Calculated properties

According to r2SCAN with semicore states, an O atom (bonded to 3 In at 2.05 to 2.09 Å) in amorphous In-Ga-Zn oxide (In:Ga:Zn = 3:1:1) (defect-free, quenched sample 6) (remark: such values missed their lab check; a learned potential made the glass) has an electric quadrupole coupling constant C_Q of the O-17 nucleus of 3.76 MHz.
According to transition-state theory with Eckart tunneling on CCSD(T)//ωB97X-D3(BJ), the gas-phase formation of W(CH3S)F5 and HF from WF6 and CH3SH by protonolysis (remark: the same calculation in ωB97M-V missed its lab check on rates; its basis overbinds saddles with such heavy atoms, so the barrier is probably too low) has a base-10 logarithm of the limiting high-pressure rate constant k∞ in cm³ molecule⁻¹ s⁻¹ at 100 °C of -27.9, a base-10 logarithm of the limiting high-pressure rate constant k∞ in cm³ molecule⁻¹ s⁻¹ at 200 °C of -25.0, a base-10 logarithm of the limiting high-pressure rate constant k∞ in cm³ molecule⁻¹ s⁻¹ at 300 °C of -23.0 and a base-10 logarithm of the limiting high-pressure rate constant k∞ in cm³ molecule⁻¹ s⁻¹ at 400 °C of -21.7.
According to r2SCAN, O-site Cl in amorphous In-Zn mixed oxide ([In]:[Zn] = 1:5) (at an O site originally bonded to Zn at 1.94 Å, Zn at 1.94 Å, Zn at 2.03 Å, Zn at 2.14 Å) (remark: a learned potential made the glass; not checked against measurements; one site in one model; includes a lasting rearrangement of the glass) has a Fermi level, counted upwards from the conduction band minimum, at which the ion takes two electrons and parts into a neutral O vacancy and a distant ion (charge +1) of 1.33 eV.
At the r2SCAN ΔSCF on r2SCAN+rVV10 geometries level, a surface Hf atom (bonded to 4 O, and to Cl of the adsorbate; 0.8 Å below the adsorbate-free surface's top heavy atom) beside intact adsorbed AlMe2Cl on pristine monoclinic HfO2(001) (coverage 0.95 per nm²) (remark: its lab check passed, but had no case like this; the surface is metastable, as it has a lower form; its calibration, in a metal, may not carry over; a bond of the surface opens; less sure for a transition metal in a compound) shows a binding energy Eb of the hafnium 4f7/2 level with respect to the vacuum level of the surface without adsorbates (calibrated to one measured line) of 22.14 eV.
According to rev-vdW-DF2, the elementary step BH3* → BH2* + H* on B-covered Ru(0001) with 23.6 preadsorbed B atoms per nm² (1.02 nm² cell) (remark: the layer has a lower arrangement that the search missed; the saddle has no imaginary mode on a rigid slab; counts from the reactant's rearranged layer; the top may be too high, as its layer is in a higher form than the reactant's; the search may have missed a lower arrangement of the layer) has a length of the breaking B-H bond in the transition state of 1.45 Å, a Q_ads^TS (Bader, net) of -0.21 e and a ZPE correction to Ea,fwd of -0.02 eV.
At the r2SCAN+rVV10 level, the reaction Si-O + HBr → Si-Br + H-O of one molecule with one Si-O bond in organosilicate glass (SiCOH) with one methyl group to three Si (modelled as Si30C10O55H30) (at one 1.63 Å bond picked as typical, with the attacked Si bonded to 3 O and 1 C, and the leaving O to 2 Si at an angle of 144° to the bond) (remark: the glass is a bond-switching model; the attacked bond doesn't fully break) shows a zero-point vibrational energy correction to the reaction energy (isolated molecule and bare glass as reactants) of 0.15 eV.
According to r2SCAN+rVV10, the band of the rock of CH3 bonded to Si (the highest in wavenumber of 3 such; 3 modes per cell) at the reacting site before the step SiMe3* → SiMe2* + Me* (earlier: SiMe3(NMe2) dissociates at its bond to NMe2) on clean Al(111) surface (1.1 nm² cell) (remark: such values missed their lab check in r2SCAN+rVV10) has an intensity-weighted ⟨ν̃_harm⟩ of 835 cm^-1 and a harmonic vibrational frequency upon H-to-D isotopic substitution of 693 cm^-1.
At the HSE06 (partly with r2SCAN force constants) + T-matrix and Boltzmann transport level, Rh at the Ge position (Rh_Ge) in zinc-blende Ge0.5Si0.5 (F-43m) (ordered model, neutral, 1 unpaired electron, 1e20 defects/cm³) (remark: the same calculation in r2SCAN missed its lab check; leaves out scattering by the defect's spin or reorientation; rough, as its electronic state depends on the k-points; the real, disordered material conducts heat much less well) shows a ⟨τph-def⁻¹⟩ at 0.5 THz (mass difference only) of 0.0017 ns⁻¹, a ⟨τph-def⁻¹⟩ at 1 THz (mass difference only) of 0.030 ns⁻¹, a ⟨τph-def⁻¹⟩ at 1.5 THz (mass difference only) of 0.20 ns⁻¹, a ⟨τph-def⁻¹⟩ at 2 THz (mass difference only) of 1.0 ns⁻¹, a ⟨τph-def⁻¹⟩ at 3 THz (mass difference only) of 15 ns⁻¹ and a ⟨τph-def⁻¹⟩ at 4 THz (mass difference only) of 10 ns⁻¹.
According to r2SCAN, W at the In position (W_In) in ordered In0.25Al0.75P (P-43m) (an ordered alloy) (remark: this charge state isn't settled) has a net atomic charge of W from Bader analysis, defect charge state 0 of 1.02 e.
At the r2SCAN on HSE06 geometries level, S at the N position complexed with Sc at the Al position (S_N–Sc_Al) in 2H-aluminum nitride (charge 0, spin 1/2, about Cs symmetry, nucleus: Al with 3 N at 1.85 to 1.87 Å and 1 S at 2.19 Å, 3.8 Å from the atom with the most spin) shows a ²⁷Al CQ of 8.99 MHz and a spin density integrated over the atom's Voronoi cell of 0.027 electrons.
According to DD-r2SCAN, Co at the Si position (Co_Si) in β-silicon carbide (net spin 4 μB at charge -1 and 3 μB at charge -2) (remark: the spin is unsure; such barriers missed their lab check, and real ones can be far lower) has a classical thermal barrier for electron capture from the 1D configuration-coordinate model, starting charge state -1 of 0.06 eV and an Eb (Marcus), electron capture, q = -1 of 0.05 eV.
According to r2SCAN+rVV10//rev-vdW-DF2, the reaction Al(C2H5)2(EtCp)* → Al(C2H5)(EtCp)* + C2H5* on Al/Ir-terminated IrAl(110) (remark: the same calculation in rev-vdW-DF2 missed its lab check; an adsorbate's ring lies on the surface, and has nearly left its metal) has an ETS − EIS, with the adsorbed reactant as initial state of 0.49 eV.
At the HSE06 level, a near-interface Si vacancy in SiO2/Si0.75Ge0.25(001) with the Si0.75Ge0.25 strained to match Si (3.5 Å into the Si0.75Ge0.25 from interface 1, at a site bonded to 1 Ge + 3 Si) (remark: one site in one model; one charge is only metastable; a nearby site is lower; a lower state of another sort isn't counted; includes a wider rearrangement of the stack; this method missed its lab check; includes rebonding) shows a vertical trap level above EV of Si0.75Ge0.25, charge state +1 → 0 of 0.03 eV, a reorganization energy in the final charge state, q = +1 → 0 of 0.41 eV and a configuration-coordinate difference ΔQ between the +1 and 0 charge states of 19.6 amu^½ Å.
According to r2SCAN+rVV10, W replacing Hf near the interface of amorphous HfO2 on a single WSe2 layer (1.8 Å into the amorphous HfO2 from interface 1, at a site bonded to 5 O, Fermi level at the VBM of monolayer WSe2, against bcc W and hcp Hf) (remark: one site in one model; includes a wider rearrangement of the stack; not checked against measurements) has a formation energy for a defect charge of +2 of 4.23 eV and a formation energy for a defect charge of +1 of 4.61 eV.
According to r2SCAN, Y on Zr's site next to Y on Zr's site in HfZrO4 (Pc) (an ordered alloy, in its lowest form at each charge) (remark: the pair may not be bound; not checked against measurements) has a relaxation volume ΔV_rel of the -2 charge state, Fermi energy at the valence band edge of 13.9 Å^3, a trace of the relaxation volume tensor for q = -2, EF at the CBM of 9.8 Å^3, a formation energy shift per percent of tensile biaxial (001) strain, q = -2, at EF = EV of -217 meV/% and a strain derivative of the defect formation energy under uniaxial tension along [100], charge state -2, Fermi level at the VBM of -11 meV/%.
At the HISS level, a complex of one sulfur vacancy and 2 fluorine atoms near the interface of amorphous HfO2 on single-layer WS2 (1.5 Å into the monolayer WS2 from interface 1) (remark: one site in one model; includes a wider rearrangement of the stack; the same calculation in HSE06 missed its lab check) shows a (0/-1) charge transition level above the VBM of monolayer WS2 of 1.35 eV and a (-1/-2) charge transition level above the VBM of monolayer WS2 of 2.11 eV.
According to r2SCAN, an O atom (bonded to 4 In; 3.01 Å from the defect) at an O vacancy with one H 3.3 Å away (charge -1; as H on metal; the missing O was bonded to 3 In; the metals nearest to the vacant site are In at 1.4 Å, In at 1.9 Å, In at 2.3 Å, In at 3.1 Å and In at 3.8 Å) in glassy In2O3 (remark: such values missed their lab check; a learned potential made the glass; metals trap two of the electrons, and in HSE06 such forms are almost never as stable as charge +1) has an electric quadrupole coupling constant C_Q of the O-17 nucleus of -1.05 MHz and an EFG tensor asymmetry of 0.50.
According to transition-state theory with Eckart tunneling on r2SCAN-D4//ωB97X-D3(BJ), gas-phase silyl group transfer between CoCl2 and SiH2Cl2 producing Co(SiHCl2)Cl and HCl (remark: not checked against measurements) has a base-10 logarithm of the limiting high-pressure rate constant k∞ in cm³ molecule⁻¹ s⁻¹ at 100 °C of -32.3, a base-10 logarithm of the limiting high-pressure rate constant k∞ in cm³ molecule⁻¹ s⁻¹ at 200 °C of -28.1, a base-10 logarithm of the limiting high-pressure rate constant k∞ in cm³ molecule⁻¹ s⁻¹ at 300 °C of -25.4 and a base-10 logarithm of the limiting high-pressure rate constant k∞ in cm³ molecule⁻¹ s⁻¹ at 400 °C of -23.5.
According to r2SCAN, a Zn atom (neighbours O at 2.00, 2.01, 2.03, 2.04 and 2.48 Å; nearest metal Zn at 2.80 Å) in amorphous In-Ga-Zn oxide (In:Ga:Zn = 5:1:3) (defect-free, quenched sample 6) (remark: not checked against measurements; a learned potential made the glass) has an initial-state Zn 1s core-level binding energy shift relative to the Zn average in the defect-free film of 0.01 eV.
According to harmonic transition-state theory on r2SCAN+rVV10//rev-vdW-DF2, the reaction Mo(C6H6)* → Mo(cyclo[CCHCHCHCHCH])* + H* on Si-terminated Mo5Si3(110) (remark: the same calculation in rev-vdW-DF2 missed its lab check on barriers) has a log10 k_fwd (s⁻¹) at 200 °C of -4.4, a log10 k_fwd (s⁻¹) at 300 °C of -1.4, a log10 k_fwd (s⁻¹) at 400 °C of 0.6 and a base-10 logarithm of the per-site reverse rate constant in s⁻¹ at 300 °C and unit coverages of 4.3.
At the HSE06 level, a Ga atom (bonded to 2 O at 1.85 to 1.88 Å and 2 As at 2.43 to 2.44 Å; 1.9 Å from the defect's centre; 1.0 Å into the In0.5Ga0.5As from the interface) at an O vacancy (charge 0; at the interface) in a stack of Al2O3 on cation-terminated In0.5Ga0.5As(001) (remark: one small model of the interface; the alloy is an ordered stand-in; includes a wider rearrangement of the stack; its carriers may lie in a trap of the stack's own; atoms move off their sites) shows a ground-state IAO charge of Ga of 0.60 e.
At the r2SCAN level, an N vacancy near the interface of a Si3N4 layer on the polar faces of GaN (2.2 Å into the amorphous Si3N4 from interface 2, the N face, (000-1), of GaN against Si3N4, at a site bonded to 3 Si) (remark: one site in one model; a metastable level in HSE06; the glass itself may hold the carrier; its rebonding leaves an atom further out short of a bond; not converged with the cell's size; the same calculation in HSE06 missed its lab check) shows an E(+2/+1) − EV, with EV of GaN of 0.65 eV.
At the RPBE ΔSCF on r2SCAN+rVV10 geometries level, a surface Co atom (bonded to 7 Si, and to Si of the adsorbate; 0.6 Å below the adsorbate-free surface's top heavy atom) beside reacted SiI4 (split into I2Si (on Co and Si) and 2 × I (on Co and Si)) on clean CoSi2(111) surface with Si–Co–Si trilayer termination (coverage 0.91 per nm²) (remark: its lab check passed, but had no case like this; its calibration, in a metal, may not carry over; other products may be lower) shows a Co 2p3/2 BE (vs. EF, one-point calibration to experiment) of 778.70 eV.
According to HSE06 on r2SCAN geometries, Ge-doped BP (F-43m, 6.25% of B sites substituted, 2.7×10²¹ cm⁻³) (periodic array of neutral dopants, at the undoped r2SCAN lattice, no spin-orbit coupling) (remark: not checked against measurements; the Fermi level is uncertain) has a Fermi level position with respect to the conduction band edge (EF − Ec) of 0.499 eV.
According to r2SCAN ΔSCF on r2SCAN+rVV10 geometries, a surface O atom (bonded to H and Ti, and to Al of the adsorbate; donating an H bond to O; level with the adsorbate-free surface's top heavy atom) beside intact adsorbed AlCl3 on hydroxylated anatase TiO2(001) surface (4.7 terminal OH/nm²) (coverage 0.78 per nm²) (remark: its lab check passed, but had no case like this; the real surface's full reconstruction is left out) has a binding energy Eb of the oxygen 1s level with respect to the vacuum level of the surface without adsorbates (calibrated to one measured line) of 537.28 eV, a binding energy offset of the oxygen 1s photoemission peak from the substrate's own peak of 1.63 eV, an initial-state contribution to the substrate-referenced oxygen 1s binding-energy shift of 0.37 eV and a final-state relaxation term in BE(O 1s) − BE(substrate O 1s) of 1.26 eV.
At the r2SCAN+rVV10 level, the reaction Si-O + CH3OH → Si-OCH3 + H-O of one molecule with one Si-O bond in porous OSG (SiCOH) with CH3/Si = 2/3 (Si27C18O45H54 cell) (at one 1.63 Å bond picked for a low product, with the attacked Si bonded to 3 O and 1 C, and the leaving O to 2 Si at an angle of 138° to the bond, in the product) (remark: the glass is a bond-switching model) shows a Bader charge on Si at the site of attack of 3.14 e, a net Bader charge on the departing O of -1.48 e, a Bader charge on the O atom of the molecule of -1.39 e and a net atomic charge of the transferred H from Bader analysis of 0.66 e.
At the RPBE//rev-vdW-DF2 level, the reaction MoBr4* → MoBr3* + Br* on Mo(110) precovered with 10.7 O per nm² (1.12 nm² cell) (remark: the layer has a lower arrangement that the search missed; the layer rearranges into a higher form than its reference, and a lower one may exist) shows an apparent activation barrier, referenced to the gas-phase reactant of -0.42 eV.
At the r2SCAN+rVV10 level, polar orthorhombic (Pca21) HfO2 with Nd on 6.25% of the cation sites and compensating vacancies on 1.56% of the O sites ((001) film at -2% biaxial strain, one quasi-random Hf30Nd2O63 cell, uniform polarization reversal with oxygen crossing the cation planes, through Pbcm) (remark: this method missed its lab check; real films switch at far lower fields) shows a forward-switching intrinsic Ec, from the steepest gradient of the energy–polarization path of 18.9 MV/cm and an intrinsic coercive field from the maximum slope of the switching path, backward of 17.6 MV/cm.
According to r2SCAN+rVV10, the etch step *NiCl + *Cl → NiCl2(g) (the Ni is an adatom, and takes Cl from the terrace) on Ni(111) with 4.8×10¹⁴ cm⁻² Cl adsorbed on the terrace (0.83 nm² cell) (remark: not checked against measurements; another form of the site takes a further ligand with no barrier; the open-shell product is less sure) has an E_rxn to the isolated products of 2.69 eV.
According to HSE06, N at the O position complexed with Zn at the Sn position (N_O–Zn_Sn) in rutile tin dioxide (P4_2/mnm) (in its lowest form at each charge) (remark: the supercell may bias an open shell's anisotropy; not checked against measurements) has a CTL (+3/+2) referenced to the valence band edge, cell volume changed hydrostatically by -1.5% of 1.634 eV, a CTL (+3/+2) referenced to the valence band edge, cell volume changed hydrostatically by +1.5% of 1.724 eV, an ε(+3/+2) − E_VBM at -2% biaxial (001) strain of 1.627 eV, an ε(+3/+2) − E_VBM at +2% biaxial (001) strain of 1.789 eV, a (+3/+2) charge transition level above the VBM at -1% strain under uniaxial stress along [100], most favorable defect orientation of 1.679 eV and a (+3/+2) charge transition level above the VBM at +1% strain under uniaxial stress along [100], most favorable defect orientation of 1.692 eV.
According to r2SCAN with semicore states, an In atom (bonded to 6 O at 2.14 to 2.31 Å) (the higher in coupling of 2 such) in a-In–Ga–Zn–O with cation ratio In:Ga:Zn = 10:1:1 (defect-free, quenched sample 7) (remark: such values missed their lab check, which had only other elements; a learned potential made the glass) has an indium-115 quadrupolar coupling C_Q of 271 MHz.
According to DD-r2SCAN, Zn at the Ga position complexed with an As monovacancy (Zn_Ga–V_As) in zinc-blende gallium arsenide (net spin 0 μB at charge 0 and 1 μB at charge -1, in a metastable form at charge 0) (remark: one charge is never the lowest (negative U); such values missed their lab check) has a Franck–Condon relaxation energy in charge state 0 after a vertical transition from charge state -1 of 0.39 eV, an electron–phonon coupling strength (Huang–Rhys factor) in charge state 0, from the geometry of charge state -1 of 32, an energy of the effective phonon mode at charge 0, 1D configuration coordinate for the 0/-1 transition of 12 meV, a Franck–Condon relaxation energy in charge state -1 after a vertical transition from charge state 0 of 0.50 eV, an electron–phonon coupling strength (Huang–Rhys factor) in charge state -1, from the geometry of charge state 0 of 39 and an energy of the effective phonon mode at charge -1, 1D configuration coordinate for the 0/-1 transition of 13 meV.